First-principles data

Task: estimate the r²SCAN+rVV10 result for a parallel bilayer of CdI₂-type ZnCl₂ on PtS₂ in AbC AbC stacking (stacking notation starts at the bottom, capitals mark anions, common in-plane lattice imposed on the layers) (remark: not checked against measurements; rough, as the fitted sliding curve is poor).
Answer: interlayer shear mode of rigid layers 17.3 cm-1